Computed values

polar orthorhombic (Pca21) Hf0.5Zr0.5O2 with Ti on 6.25% of the cation sites, (111) film at -3% biaxial strain, one quasi-random Hf15Zr15Ti2O64 cell, uniform polarization reversal with oxygen crossing the cation planes, through Pbcm by DFT (LDA) (remark: not checked against measurements) → ferroelectric switching energy barrier 101.0 meV per formula unit, ΔE(reversed − initial), same dopant site occupancy -3.4 meV per formula unit, P$_s$ = ΔP/2 along the c axis 64.2 μC cm⁻²
polar orthorhombic (Pca21) HfO2 with Ca on 3.12% of the cation sites and compensating vacancies on 1.56% of the O sites, stress-free, one quasi-random Hf31CaO63 cell, uniform polarization reversal with oxygen crossing the cation planes, through Pbcm by r²SCAN+rVV10 (remark: not checked against measurements) → ferroelectric switching energy barrier 165.7 meV per formula unit, ΔE(reversed − initial), same dopant site occupancy -0.1 meV per formula unit, P$_s$ = ΔP/2 along the c axis 66.4 μC cm⁻²
polar orthorhombic ZrO$_2$ (space group 29) with cation-site Gd at 6.25% and compensating O vacancies on 1.56% of the O sublattice, (001) thin film, in-plane biaxial strain +1%, one Zr$_{30}$Gd$_2$O$_{63}$ quasirandom supercell, homogeneous ferroelectric switching with the path passing through the tetragonal polymorph by DFT-PBEsol (remark: not checked against measurements) → ferroelectric switching energy barrier 27.6 meV per formula unit, ΔE(reversed − initial), same dopant site occupancy 13.3 meV per formula unit, P$_s$ = ΔP/2 along the c axis 45.8 μC cm⁻²
polar orthorhombic HfO$_2$ (space group 29) with cation-site Ba at 3.12% and compensating O vacancies on 1.56% of the O sublattice, (001) film, equibiaxial strain +3%, one SQS realization (Hf$_{31}$BaO$_{63}$), lowest unconstrained path found for polarization switching in 32 f.u. by DFT (LDA) (remark: not checked against measurements) → ferroelectric switching energy barrier 38.2 meV per formula unit
Ge-doped o-ZrO$_2$ (Pca2₁) at 12.5% of the cation sites, with the dopants layered in successive adjacent cation planes perpendicular to a, σ = 0, Zr$_{28}$Ge$_4$O$_{64}$ cell, uniform +P → tetragonal → −P switching by DFT (LDA) (remark: not checked against measurements) → ferroelectric switching energy barrier 34.2 meV per formula unit, ΔE(reversed − initial), same dopant site occupancy 3.2 meV per formula unit, P$_s$ = ΔP/2 along the c axis 40.5 μC cm⁻²
polar orthorhombic (Pca21) Hf0.5Zr0.5O2 with N on 3.12% of the anion sites and compensating vacancies on 1.56% of the O sites, stress-free, one quasi-random Hf16Zr16O61N2 cell, uniform polarization reversal with the polar and spacer layers swapping roles by DFT-r2SCAN (remark: not checked against measurements) → ferroelectric switching energy barrier 63.5 meV per formula unit, ΔE(reversed − initial), same dopant site occupancy 33.6 meV per formula unit, P$_s$ = ΔP/2 along the c axis 49.6 μC cm⁻²
wurtzite Al0.75Sc0.25N with Y on 16.7% of the cation sites, (0001) film at 0% biaxial strain, one quasi-random Al28Sc12Y8N48 cell, lowest unconstrained path found for polarization reversal in 48 formula units by DFT (LDA) (remark: not checked against measurements) → ferroelectric switching energy barrier 49.5 meV per formula unit
gadolinium- and silicon-doped Pca2_1 Hf$_{0.5}$Zr$_{0.5}$O$_2$ with the two dopants on 6.25% and 3.12% of the cation sites respectively and 1.56% of the O sites vacant for charge compensation, zero stress, single Zr$_{15}$Hf$_{14}$Gd$_2$SiO$_{63}$ SQS, homogeneous polarization switching via the tetragonal phase by HSE06 on r²SCAN+rVV10 geometries (remark: not checked against measurements) → ferroelectric switching energy barrier 44.5 meV per formula unit
w-Al$_{0.67}$Sc$_{0.33}$N:Ga with Ga at 8.33% of cation sites, +2% biaxially strained (0001) film, disorder represented by a single Al$_{28}$Sc$_{16}$Ga$_4$N$_{48}$ SQS, concerted polarization flip through the flat-layered hexagonal structure by DFT-PBEsol (remark: not checked against measurements) → ferroelectric switching energy barrier 96.3 meV per formula unit, ΔE(reversed − initial), same dopant site occupancy 2.8 meV per formula unit
wurtzite GaN with Sc on 41.7% of the cation sites, (0001) film at 0% biaxial strain, one quasi-random Ga28Sc20N48 cell, uniform polarization reversal through the layered hexagonal structure by DFT (LDA) (remark: not checked against measurements) → ferroelectric switching energy barrier 242.1 meV per formula unit, ΔE(reversed − initial), same dopant site occupancy -1.6 meV per formula unit
polar orthorhombic (Pca21) HfO$_2$, (101) orientation, +1% biaxial strain, uniform P reversal, +P → tetragonal → -P by r²SCAN+rVV10 (remark: not checked against measurements) → ferroelectric switching energy barrier 79.3 meV per formula unit, P$_s$ = ΔP/2 along the c axis 51.6 μC cm⁻², spontaneous polarization along the film normal 36.8 μC cm⁻²
Zn and Zr co-doped wurtzite GaN (25% and 25% of cation sites, respectively), σ = 0, Ga$_{24}$Zn$_{12}$Zr$_{12}$N$_{48}$ SQS (one configuration), lowest path found for P reversal of 48 f.u., no constraint on the path by HSE06 on r²SCAN+rVV10 geometries (remark: not checked against measurements) → ferroelectric switching energy barrier 62.7 meV per formula unit
polar orthorhombic (Pca21) ZrO2 with Sr on 3.12% of the cation sites and compensating vacancies on 1.56% of the O sites, stress-free, one quasi-random Zr31SrO63 cell, uniform polarization reversal with the polar and spacer layers swapping roles by r²SCAN+rVV10 (remark: not checked against measurements) → ferroelectric switching energy barrier 44.1 meV per formula unit, ΔE(reversed − initial), same dopant site occupancy 21.4 meV per formula unit, P$_s$ = ΔP/2 along the c axis 48.6 μC cm⁻²
w-AlN:Y with Y at 16.7% of cation sites, -1% biaxially strained (0001) film, disorder represented by a single Al$_{40}$Y$_8$N$_{48}$ SQS, concerted polarization flip through the flat-layered hexagonal structure by HSE06 on r²SCAN+rVV10 geometries (remark: not checked against measurements) → ferroelectric switching energy barrier 456.6 meV per formula unit
w-GaN:Sc with Sc at 16.7% of cation sites, +3% biaxially strained (0001) film, disorder represented by a single Ga$_{40}$Sc$_8$N$_{48}$ SQS, concerted polarization flip through the flat-layered hexagonal structure by HSE06 on r²SCAN+rVV10 geometries (remark: not checked against measurements) → ferroelectric switching energy barrier 311.8 meV per formula unit
w-Al$_{0.67}$Sc$_{0.33}$N:B with B at 16.7% of cation sites, (0001) film, equibiaxial strain -3%, one SQS realization (Al$_{24}$Sc$_{16}$B$_8$N$_{48}$), lowest unconstrained path found for polarization switching in 48 f.u. by HSE06 on r²SCAN+rVV10 geometries (remark: not checked against measurements; the path passes a structure below both polar states) → ferroelectric switching energy barrier 16.8 meV per formula unit